With DD-r2SCANH with spin-orbit coupling, we obtain for cubic Rb2PtH6 in Fm-3m, #225 an excess of the least direct gap over the band gap by DD-r2SCANH of 0.00 eV. Calculations on a tetragonal AcGaSi(110) slab in I41md, #109 with DFT (r2SCAN) yield a work function of 3.27 eV. Calculations on K2Zn3S4 in Ibam with DFT (r2SCAN) yield a volume of 22.8 Å³/atom. With DFT (r2SCAN), we obtain for orthorhombic LaPt2Si in Cmcm, #63 a density of 11.57 g/cm³, an energy above competing phases of -30 meV/atom, a cohesive energy of 6.22 eV/atom and a states at Fermi level of 0.57 per eV per atom. Calculations on ThPI in R-3m with rev-vdW-DF2 yield a volume of 34.0 Å³/atom. Calculations on a NaInSi2O6 clinopyroxene(100) slab with r2SCAN+rVV10 yield a surface energy of 1.35 J/m2. Calculations on 10^20.46 cm⁻³ Nb-doped MoSe2 from growth at 1100 °C and anion share 0.85 with our DFT code (r2SCAN) yield a log10 of the holes per cm³ of 20.46, an acceptor level of 0.0840 eV, a log10 of the solubility per cm³ of 20.93 and a supersaturation of -0.305 eV. With VASP (PBE), we obtain for Sr incorporated into AlN a level above the valence edge of 0.8118 eV, a log10 of the hole capture coefficient of -11.3 cm³/s, a DLTS peak temperature of 529 K and a radiative electron capture coefficient of 0.289 10⁻¹³ cm³/s. As measured, MnIrSb (F-43m) has a saturation moment per atom of 1.27 μB (C1_b half-Heusler). With DFT (r2SCAN), we obtain for half-Heusler MnIrSb in F-43m (remark: the magnetic order is undecided) a magnetic moment of 1.15 μB/atom. Calculations on hexagonal LiReN2 in P63/mmc, #194 with hybrid DFT (HSE06) yield a calculated least direct gap of 2.92 eV. Calculations on a rhombohedral bismuth triiodide(01-15) slab in R-3, #148 with optB86b-vdW yield a surface energy of 0.21 J/m2. With PBE with spin-orbit coupling, by independent particles and with the shift to HSE06's gap, where absorption reaches 1 per μm, we obtain for monoclinic HgU2O7 in C2/m, #12 (gap: HSE06, wavelength: 589, thickness: 500) (remark: by direct transitions alone, 0.34 eV above the indirect gap) a photon energy at which absorption reaches 1 per μm with spin-orbit coupling of 3.15 eV. With our DFT code (PBEsol), we obtain for HfO2: monoclinic HfO2 with 1 Mg and 1 O added, in charge state +2, structure da0940 an energy from the start of -0.02 eV. Calculations on CuScO2 (dopant: Mg, doping density: 10^16/cm³, growth: 700 °C at anion share 0 and Cu share 0.5) with VASP (PBEsol with hybrid band edges) yield a log10 of the holes per cm³ of 16.97, a log10 of the compensating charge per cm³ of 16.1, a log10 of the solubility per cm³ of 19.21 and a supersaturation of -0.909 eV. With r2SCAN+rVV10, we obtain for cubic Zr2MoTc in Fm-3m, #225 a formation energy of -0.12 eV/atom. Calculations on orthorhombic Ca2CdF6 in Immm, #71 with DFT (r2SCAN) yield a magnetic moment of 0.00 μB/atom. Calculations on CsCl-type cesium hydride with DD-r2SCANH with spin-orbit coupling yield an excess of the least direct gap over the band gap by DD-r2SCANH of 0.00 eV. Calculations on a cubic Sc3AgN(110) slab in Pm-3m, #221 with DFT (r2SCAN) yield a surface energy of 1.63 J/m2. Calculations on monoclinic RbBaScGe2O7 in P21/m, #11 with DFT (r2SCAN) yield a volume of 15.1 Å³/atom. With r2SCAN+rVV10, we obtain for cubic AcTe in Fm-3m, #225 a density of 7.94 g/cm³, an energy above competing phases of -109 meV/atom, a cohesive energy of 4.94 eV/atom and a states at Fermi level of 0.62 per eV per atom. Calculations on cubic thorium monoxide in Fm-3m, #225 with DFT-PBE yield a formation energy of -2.61 eV/atom. With DFT (r2SCAN), we obtain for hexagonal KIr3Ga2 in P6/mmm, #191 a magnetic moment of 0.08 μB/atom. Calculations on triclinic Sb2Te5O16F8 in P-1, #2 with HSE06+D3 yield a volume of 12.0 Å³/atom. Experiment gives ThC2 (C2/c) a work function of 3.5 eV (thermionic emission). With r2SCAN+rVV10, we obtain for the (10-1) surface of α-ThC2 in C2/c a work function of 2.32 eV. With DFT (r2SCAN), we obtain for cubic strontium manganite in Pm-3m, #221 a magnetic moment of 0.00 μB/atom. With DFT (r2SCAN), we obtain for orthorhombic LaEuRu6B4 in Pmmm, #47 a formation energy of -0.40 eV/atom. Calculations on 10^20.3 cm⁻³ Ga-doped germanium grown at a temperature of 700 °C with our DFT code (r2SCAN) (remark: an upper limit) yield a log10 of the compensating charge per cm³ of 12. Calculations on a monoclinic RaNiSi(130) slab in C2/m, #12 (spin-restricted) with DFT (r2SCAN) yield a surface energy of 0.70 J/m2. Calculations on orthorhombic Ca2PN3 in Cmce, #64 with DFT (r2SCAN) yield a density of 3.38 g/cm³, an energy above competing phases of -228 meV/atom and a cohesive energy of 4.98 eV/atom. With DFT (r2SCAN), we obtain for cubic CoAcO3 in Pm-3m, #221 a shear modulus of 106 GPa and a Young's modulus of 264 GPa. Calculations on tetragonal BaY2PtO5 in P4/mbm, #127 with DFT (r2SCAN) yield a shear modulus of 67 GPa and a Young's modulus of 175 GPa. With HSE06+D3, we obtain for CaIn2Se4 in I-4 a calculated least direct gap of 2.68 eV and a density of 5.14 g/cm³.